First-principles data

Calculations on the (106) facet of tetragonal Al6Fe3MoSi2 (P4/mmm, tetragonal) with DFT-r2SCAN yield a vacuum work function of 4.60 eV. Calculations on the (001) facet of orthorhombic Ni3CaBaGe2 (Pmma, orthorhombic) (no spin) with DFT-r2SCAN yield a vacuum work function of 2.16 eV. With DFT-r2SCAN, we obtain for the (0001) surface of Co2Al2Si (P-3m1) (no spin) a vacuum work function of 4.41 eV. Calculations on the (01-11) surface of Co2Pd (P-3m1) with DFT-r2SCAN yield a vacuum work function of 4.83 eV.